At the r2SCAN level, a (001) slab of intermetallic Rh<sub>2</sub>Sn (space group Pnma) (12.0 Å slab) shows an average DOS within approximately ±0.2 eV of the Fermi level of 0.858 states/eV per atom.

At the HSE06 level, copper silver nickel oxide (Cu<sub>2</sub>AgNi<sub>3</sub>O<sub>6</sub>) (space group C2/m) shows a computed VBM–CBM gap of 0.00 eV.